DFT results

With r²SCAN, we obtain for an O atom (bonded to 1 In, 1 Ga and 1 Zn; 2.91 Å from the defect) at an O vacancy holding one H (charge -1; as H on metal; the missing O was bonded to 1 Ga and 2 Zn; nearest metals Zn at 1.6 Å, Ga at 1.6 Å, Zn at 2.2 Å, Zn at 2.6 Å and In at 3.3 Å) in a-InGaZnO (In:Ga:Zn = 2:1:1) (remark: such values missed their lab check; a learned potential made the glass; the structure isn't a minimum in HSE06; it may ionize in a larger cell; metals trap two of the electrons, and in HSE06 such forms are almost never as stable as charge +1) a quadrupole coupling C_Q of ¹⁷O of 4.34 MHz and a field-gradient asymmetry η of 0.59. Calculations on an O atom (bonded to 3 In and 1 Zn at 2.13 to 2.22 Å) in a-InGaZnO (In:Ga:Zn = 2:3:1) (no defects, quench #1) with r2SCAN with semicore states (remark: such values missed their lab check; a learned potential made the glass) yield a quadrupole coupling C_Q of ¹⁷O of 2.54 MHz. With r²SCAN, we obtain for an O atom (bonded to 1 In, 1 Ga and 1 Zn; 4.00 Å from the defect) at interstitial H (charge +1; as a hydroxyl; nearest metals In at 2.6 Å, Zn at 2.6 Å, In at 2.6 Å, In at 2.6 Å and In at 2.7 Å) in a-InGaZnO (In:Ga:Zn = 5:1:3) (remark: such values missed their lab check; a learned potential made the glass) a quadrupole coupling C_Q of ¹⁷O of 5.51 MHz and a field-gradient asymmetry η of 0.85. With r²SCAN, we obtain for an O atom (bonded to 4 In; 3.76 Å from the defect) at an O vacancy (charge +2; the missing O was bonded to 1 In, 1 Ga and 1 Zn; nearest metals In at 2.3 Å, Zn at 2.4 Å, Ga at 2.7 Å, Zn at 2.9 Å and Zn at 3.5 Å) in amorphous InGaZnO4 of low density (4.75 g/cm³) (remark: such values missed their lab check; a learned potential made the glass; includes a lasting rearrangement of the glass; the sign means little, as η is near 1) a quadrupole coupling C_Q of ¹⁷O of 2.59 MHz and a field-gradient asymmetry η of 0.96. Calculations on an O atom (bonded to 4 Ga; to 3 Ga without the defect; 3.56 Å from the defect) at an O vacancy holding two H (charge +2; as one H on metal and a hydroxyl; the missing O was bonded to 3 Ga; nearest metals Ga at 1.8 Å, Ga at 1.8 Å, Ga at 2.6 Å, Ga at 3.1 Å and Ga at 3.5 Å) in Ga2O3 in the amorphous phase with LAK on r2SCAN geometries (remark: such values missed their lab check; a learned potential made the glass; the sign means little, as η is near 1) yield a quadrupole coupling C_Q of ¹⁷O of 2.34 MHz. With LAK on r2SCAN geometries, we obtain for an O atom (bonded to 4 In; 3.10 Å from the defect) at an O vacancy (charge +2; the missing O was bonded to 3 In and 1 Ga; nearest metals Ga at 2.1 Å, In at 2.5 Å, In at 2.5 Å, In at 2.7 Å and In at 3.3 Å) in a-InGaZnO (In:Ga:Zn = 3:1:1) (remark: such values missed their lab check; a learned potential made the glass) a quadrupole coupling C_Q of ¹⁷O of 1.72 MHz. With HSE06 on r2SCAN geometries, we obtain for an O atom (bonded to 1 In and 3 Zn; 1.67 Å from the defect) at interstitial H (charge +1; as a hydroxyl; nearest metals Zn at 2.5 Å, Zn at 2.5 Å, Zn at 2.5 Å, In at 2.6 Å and In at 2.7 Å) in a-InGaZnO (In:Ga:Zn = 2:1:2) (remark: such values missed their lab check; a learned potential made the glass; the structure isn't a minimum in HSE06) a quadrupole coupling C_Q of ¹⁷O of -2.31 MHz. With r²SCAN, we obtain for an O atom (bonded to 1 Ga and 3 Zn at 1.86 to 2.47 Å) in a-InGaZnO (In:Ga:Zn = 1:3:6) (no defects, quench #4) (remark: such values missed their lab check; a learned potential made the glass) a quadrupole coupling C_Q of ¹⁷O of 2.88 MHz and a field-gradient asymmetry η of 0.85. Calculations on an O atom (neighbours Zn at 1.92 Å (which has 3 O), Zn at 2.05 Å (4 O), Zn at 2.06 Å (4 O), In at 2.18 Å (5 O); 2.78 Å from the defect) at an O vacancy (charge +2; the missing O was bonded to 4 Zn; nearest metals Zn at 2.4 Å, Zn at 2.5 Å, Zn at 2.5 Å, Zn at 2.6 Å and Zn at 2.8 Å) in amorphous InZnO_x (In/Zn = 1/3) with LAK on r2SCAN geometries (remark: such values missed their lab check; a learned potential made the glass) yield a quadrupole coupling C_Q of ¹⁷O of -2.09 MHz and a field-gradient asymmetry η of 0.40. With r²SCAN, we obtain for an O atom (neighbours In at 2.14 Å (which has 6 O), In at 2.17 Å (6 O), In at 2.21 Å (5 O), In at 2.22 Å (5 O); 3.46 Å from the defect) at an O vacancy holding one H (charge +1; as H on metal; the missing O was bonded to 4 In; nearest metals In at 2.2 Å, In at 2.3 Å, In at 2.4 Å, In at 2.5 Å and In at 3.7 Å) in amorphous InGaO_x (In/Ga = 1/1) (remark: such values missed their lab check; a learned potential made the glass) a quadrupole coupling C_Q of ¹⁷O of -1.57 MHz and a field-gradient asymmetry η of 0.54. With HSE06 on r2SCAN geometries, we obtain for an O atom (neighbours In at 2.08 Å (which has 6 O), In at 2.17 Å (6 O), In at 2.17 Å (5 O), In at 2.63 Å (5 O); 2.7 Å from the defect) at interstitial H (charge -1; as H on metal; nearest metals In at 1.8 Å, In at 2.0 Å, Ga at 2.8 Å, In at 3.0 Å and In at 3.6 Å) in amorphous InGaO_x (In/Ga = 1/2) (remark: such values missed their lab check; a learned potential made the glass; usually not the lowest form at this charge; includes a lasting rearrangement of the glass) a quadrupole coupling C_Q of ¹⁷O of -2.71 MHz and a field-gradient asymmetry η of 0.64. With LAK on r2SCAN geometries, we obtain for an O atom (bonded to 1 Ga and 3 Zn; 3.55 Å from the defect) at an O vacancy holding two H (charge +2; as one H on metal and a hydroxyl; the missing O was bonded to 2 Ga and 1 Zn; nearest metals Ga at 1.7 Å, Ga at 2.1 Å, Zn at 2.2 Å, Zn at 3.3 Å and Zn at 3.5 Å) in amorphous GaZnO_x (Ga/Zn = 1/1) (remark: such values missed their lab check; a learned potential made the glass; the sign means little, as η is near 1) a quadrupole coupling C_Q of ¹⁷O of 2.93 MHz. With HSE06 on r2SCAN geometries, we obtain for an O atom (bonded to 2 In and 2 Zn; 3.01 Å from the defect) at an O vacancy holding one H (charge -1; as H on metal; the missing O was bonded to 1 In and 3 Zn; nearest metals Zn at 1.6 Å, Zn at 1.8 Å, In at 2.0 Å, Zn at 2.2 Å and Zn at 3.1 Å) in a-InGaZnO (In:Ga:Zn = 5:1:6) (remark: such values missed their lab check; a learned potential made the glass; it may ionize in a larger cell; metals trap two of the electrons, and in HSE06 such forms are almost never as stable as charge +1) a quadrupole coupling C_Q of ¹⁷O of 2.28 MHz. With LAK on r2SCAN geometries, we obtain for an O atom (bonded to 4 Zn; 3.24 Å from the defect) at interstitial H (charge -1; as a hydroxyl; nearest metals Zn at 2.5 Å, Zn at 2.5 Å, Zn at 2.6 Å, Zn at 2.6 Å and Zn at 3.1 Å) in amorphous GaZnO_x (Ga/Zn = 1/5) (remark: such values missed their lab check; a learned potential made the glass; metals trap two of the electrons, and in HSE06 such forms are almost never as stable as charge +1; includes a lasting rearrangement of the glass) a quadrupole coupling C_Q of ¹⁷O of 1.63 MHz. With LAK on r2SCAN geometries, we obtain for an O atom (bonded to 1 In, 1 Ga and 2 Zn; 3.38 Å from the defect) at an O vacancy (charge 0; the missing O was bonded to 1 In, 1 Ga and 2 Zn; nearest metals Ga at 1.7 Å, Zn at 1.8 Å, Zn at 1.9 Å, In at 2.6 Å and Ga at 3.3 Å) in a-InGaZnO (In:Ga:Zn = 3:1:2) (remark: such values missed their lab check; a learned potential made the glass) a quadrupole coupling C_Q of ¹⁷O of -2.68 MHz. Calculations on an O atom (bonded to 1 In and 2 Zn; to 1 In and 3 Zn without the defect; 2.89 Å from the defect) at interstitial H (charge +1; as a hydroxyl; nearest metals In at 2.6 Å, In at 2.6 Å, Zn at 2.7 Å, Zn at 2.8 Å and Zn at 3.0 Å) in amorphous In-Zn oxide (In:Zn = 2:1) with LAK on r2SCAN geometries (remark: such values missed their lab check; a learned potential made the glass; includes a lasting rearrangement of the glass) yield a quadrupole coupling C_Q of ¹⁷O of 3.79 MHz. With HSE06 on r2SCAN geometries, we obtain for an O atom (bonded to 2 In and 1 Ga; 3.95 Å from the defect) at interstitial H (charge -1; as a hydroxyl; nearest metals Zn at 2.3 Å, Ga at 2.5 Å, Zn at 2.6 Å, In at 2.8 Å and Zn at 2.9 Å) in a-InGaZnO (In:Ga:Zn = 4:2:3) (remark: such values missed their lab check; a learned potential made the glass; it may ionize in a larger cell; metals trap two of the electrons, and in HSE06 such forms are almost never as stable as charge +1; includes a lasting rearrangement of the glass) a quadrupole coupling C_Q of ¹⁷O of 5.42 MHz. With r2SCAN with semicore states, we obtain for an O atom (bonded to 3 In at 2.03 to 2.20 Å) in amorphous In-Ga-Zn oxide (In:Ga:Zn = 4:1:1) (defect-free, quenched sample 3) (remark: such values missed their lab check; a learned potential made the glass) a quadrupole coupling C_Q of ¹⁷O of 4.83 MHz. Calculations on an O atom (bonded to 2 Ga and 1 Zn; 3.56 Å from the defect) at interstitial H (charge -1; as a hydroxyl; nearest metals Ga at 2.5 Å, Zn at 2.6 Å, Zn at 2.6 Å, In at 2.6 Å and Zn at 2.7 Å) in a-InGaZnO (In:Ga:Zn = 1:1:4) with LAK on r2SCAN geometries (remark: such values missed their lab check; a learned potential made the glass; it may ionize in a larger cell; metals trap two of the electrons, and in HSE06 such forms are almost never as stable as charge +1) yield a quadrupole coupling C_Q of ¹⁷O of 5.01 MHz. With HSE06 on r2SCAN geometries, we obtain for an O atom (bonded to 2 Ga and 1 Zn; 2.56 Å from the defect) at interstitial H (charge -1; as H on metal; nearest metals In at 1.8 Å, Ga at 2.2 Å, Ga at 2.7 Å, Zn at 3.1 Å and In at 3.1 Å) in a-InGaZnO (In:Ga:Zn = 1:2:1) (remark: such values missed their lab check; a learned potential made the glass; usually not the lowest form at this charge) a quadrupole coupling C_Q of ¹⁷O of 4.53 MHz. Calculations on an O atom (bonded to 1 In and 3 Zn; 2.47 Å from the defect) at interstitial H (charge +1; as a hydroxyl; nearest metals Zn at 2.4 Å, Zn at 2.5 Å, Zn at 2.5 Å, Zn at 2.6 Å and Zn at 2.7 Å) in amorphous InZnO_x (In/Zn = 1/5) with LAK on r2SCAN geometries (remark: such values missed their lab check; a learned potential made the glass; includes a lasting rearrangement of the glass) yield a quadrupole coupling C_Q of ¹⁷O of 1.32 MHz. With LAK on r2SCAN geometries, we obtain for an O atom (bonded to 2 Ga and 1 Zn; 3.70 Å from the defect) at interstitial H (charge +1; as a hydroxyl; nearest metals Ga at 2.5 Å, Zn at 2.5 Å, In at 3.0 Å, Ga at 3.4 Å and In at 3.4 Å) in amorphous In-Ga-Zn oxide (In:Ga:Zn = 1:4:1) (remark: such values missed their lab check; a learned potential made the glass) a quadrupole coupling C_Q of ¹⁷O of 4.46 MHz. Calculations on an O atom (bonded to 1 In and 2 Ga; 2.29 Å from the defect) at interstitial H (charge -1; as H on metal; nearest metals In at 1.8 Å, In at 1.9 Å, Ga at 2.8 Å, Ga at 3.0 Å and Ga at 3.7 Å) in amorphous In-Ga oxide (In:Ga = 3:1) with HSE06 on r2SCAN geometries (remark: such values missed their lab check; a learned potential made the glass; usually not the lowest form at this charge) yield a quadrupole coupling C_Q of ¹⁷O of -5.81 MHz.